First-principles data

[PBEsol] WMoSi2C4 (P3m1): a-axis length = 3.091 Å, c-axis length = 11.02 Å, crystal density = 6.994 g/cc, mean nearest-neighbor separation = 1.918 Å, minimum first-shell distance around W = 2.007 Å, first-shell W bond distance (max.) = 2.098 Å
[PBE+D3] Cd2SeTe (P3m1): cell volume per atom = 32 Å3/atom
[r2SCAN] In5Ga3Te8 (C2): formation energy per atom = -0.4 eV atom⁻¹
[PBE] AlB2-type ScB2 (P6/mmm): frequency of the lowest Γ-point optical mode (negative values denote imaginary frequencies) = 413.0 cm-1
[PBE] fluorite-type LaH2 (Fm-3m) (remark: doubtful: it includes the strain energy of another functional's geometry): formation energy per atom = -0.6 eV atom⁻¹ [experiment: formation enthalpy -49.6 kcal/mol, or -0.717 eV/atom (from dissociation pressures)]
[PBE] InGaS2, two-dimensional (2D) nanosheet, uniaxially strained by +1% along a shortest lattice vector: harmonic mean of the directional hole effective masses = 3.372 m₀, E_strain = 0.512 meV/atom, uniaxial membrane stress (negative in compression) = 0.616 N/m
[PBE] PbSnBi2 (P-6m2) (remark: doubtful): DOS within ~0.2 eV of E_F = 0.360 states/eV per atom
[PBEsol] WRu4Ir (Amm2), -1.2% uniaxial strain parallel to [100]: DOS within ~0.2 eV of E_F = 0.815 states/eV per atom, E_strain = 3.571 meV/atom, σ (uniaxial, tension positive) = -6.891 GPa